DFT results

| compound | space group | system | theory | surface energy σ [J m⁻²] |
|---|---|---|---|---|
| monoclinic HgCrTeO6 | C2/c | (001) surface | r2SCAN meta-GGA | 0.59 |